First-principles data

S out-diffusion at the Si/Ti-terminated TiSi(210) surface, axes b < c < a, 1.0 S atoms/nm², from its most stable site 2.15 to 4.3 Å deep to that up to 2.15 Å deep by RPBE on rescaled rev-vdW-DF2 geometries (remark: not checked against measurements; metastable, as a structure with a displaced host atom lies over 1 eV lower; the saddle leads to a state with a displaced host atom; not the effective barrier, as the route passes a lower minimum that would trap the atom) => saddle-point energy relative to the initial site, ZPE not included 0.59 eV
O out-diffusion at the Al/Ni-terminated NiAl(110) surface, most weakly bound atom of a 5.7 atoms/nm² O adlayer (4 per cell), the rest remaining adsorbed, from its most stable site at a depth of 2.15–4.3 Å to its most stable subsurface site within 2.15 Å of the surface by r2SCAN+rVV10 on rescaled rev-vdW-DF2 geometries (remark: not checked against measurements; not the effective barrier, as the route passes a lower minimum that would trap the atom) => saddle-point energy relative to the initial site, ZPE not included 0.24 eV
F diffusion toward the surface at the Si-terminated (021) face of C49-phase TiSi2, axes a < c < b, the most weakly bound atom of an adsorbed layer of 9.8 F atoms/nm² (8 per cell), with the others left on the surface, from its most stable site 2.37 to 4.73 Å deep to that up to 2.37 Å deep by BEEF-vdW on rescaled rev-vdW-DF2 geometries (remark: not checked against measurements; the real surface would probably be partly covered by its own adatoms; a lower minimum on the inner side makes the barrier from there higher; the saddle leads to a state with a displaced host atom; not the effective barrier, as the route passes a lower minimum that would trap the atom) => saddle-point energy relative to the initial site, ZPE not included 0.05 eV
diffusion of N toward the bulk at the Al/Rh-terminated RhAl(110) surface, 1.3 × 10¹⁴ N atoms/cm², migration from the most favorable site no deeper than 2.15 Å to the most favorable one 2.15–4.3 Å deep by BEEF-vdW on rescaled rev-vdW-DF2 geometries (remark: not checked against measurements; not the effective barrier, as the route passes a lower minimum that would trap the atom) => saddle-point energy relative to the initial site, ZPE not included 1.08 eV
outward diffusion of O at the Si-terminated NiSi2(111) surface, the most weakly bound atom of an adsorbed layer of 5.9 O atoms/nm² (3 per cell), with the others left on the surface, from its most stable site up to 2.58 Å deep to that on the surface by r2SCAN+rVV10 on rescaled rev-vdW-DF2 geometries (remark: not checked against measurements; the layer reconstructs the surface, and other reconstructions may be lower; a whole plane shifted sideways, so it may depend on the slab's size; the saddle leads to a state with a displaced host atom; not the effective barrier, as the route passes a lower minimum that would trap the atom) => saddle-point energy relative to the initial site, ZPE not included 0.15 eV
F out-diffusion at the Si-terminated hex-MoSi2(10-11) surface, F areal density 1.4 nm⁻², from the energetically preferred site 2.15–4.3 Å below the surface to that in the top 2.15 Å by BEEF-vdW on rescaled rev-vdW-DF2 geometries (remark: not checked against measurements; metastable, as a structure with a displaced host atom lies lower; the saddle leads to a state with a displaced host atom; not the effective barrier, as the route passes a lower minimum that would trap the atom) => saddle-point energy relative to the initial site, ZPE not included 0.48 eV
inward diffusion of O at the stepped Rh(211) surface, 1.4 O atoms/nm², from its most stable site up to 2.15 Å deep to that 2.15 to 4.3 Å deep by BEEF-vdW on rescaled rev-vdW-DF2 geometries (remark: not checked against measurements; not the effective barrier, as the route passes a lower minimum that would trap the atom) => saddle-point energy relative to the initial site, ZPE not included 2.05 eV
inward diffusion of Si at the Pd(111) surface, 1.7 Si atoms/nm², from its most stable site on the surface to that 2.15 to 4.3 Å deep by RPBE on rescaled rev-vdW-DF2 geometries (remark: not checked against measurements; the saddle leads to a state with a displaced host atom; not the effective barrier, as the route passes a lower minimum that would trap the atom) => saddle-point energy relative to the initial site, ZPE not included 0.45 eV
outward B diffusion at the N-terminated (10-11) surface of ε-TaN, B areal density 1.2 nm⁻², from the energetically preferred site 2.15–4.3 Å below the surface to that in the top 2.15 Å by BEEF-vdW on rescaled rev-vdW-DF2 geometries (remark: not checked against measurements; the saddle leads to a state with a displaced host atom; not the effective barrier, as the route passes a lower minimum that would trap the atom) => saddle-point energy relative to the initial site, ZPE not included 1.20 eV
N ingress at the Sc-terminated (010) face of ScSi, axes c < a < b, 1.7 N atoms/nm², from its most stable site up to 2.15 Å deep to that 2.15 to 4.3 Å deep by rev-vdW-DF2 (remark: not checked against measurements; not the effective barrier, as the route passes a lower minimum that would trap the atom) => saddle-point energy relative to the initial site, ZPE not included 0.52 eV
H ingress at the Al-terminated (110) face of Al3Ta, 1.4 × 10¹⁴ H atoms/cm², migration from the most favorable site no deeper than 2.15 Å to the most favorable one 2.15–5 Å deep by RPBE on rescaled rev-vdW-DF2 geometries (remark: not checked against measurements; a lower minimum on the outer side makes the barrier from there higher; not the effective barrier, as the route passes a lower minimum that would trap the atom) => saddle-point energy relative to the initial site, ZPE not included 0.35 eV
outward Cl diffusion at IrSi(011) (Si-terminated), b < a < c setting, 1.3 Cl/nm², from the most stable site 2.15–4.3 Å deep to the most stable site within 2.15 Å of the surface by BEEF-vdW on rescaled rev-vdW-DF2 geometries (remark: not checked against measurements; a whole plane shifted sideways, so it may depend on the slab's size; metastable, as a structure with a displaced host atom lies lower; the saddle leads to a state with a displaced host atom; not the effective barrier, as the route passes a lower minimum that would trap the atom) => saddle-point energy relative to the initial site, ZPE not included 1.16 eV